compound  case  functional  remark  result
perovskite SrTiO3 with 4 Ca for Sr in 8 formula units  one quasi-random cell, (111) film at 0% biaxial strain, space group P1  PBEsol  not checked against measurements  mean in-plane stress σ∥ (tension positive) 0.3 GPa
Sr-site-substituted SrTiO3 in the perovskite structure (4 Ca per 8 f.u.)  one quasi-random cell, (001) film clamped to the lattice of SrRuO3, space group Pm  LDA  not checked against measurements; for one orientation of the dopants  mean in-plane stress σ∥ (tension positive) 2.2 GPa; imposed biaxial strain (positive values are tensile) 1.09 %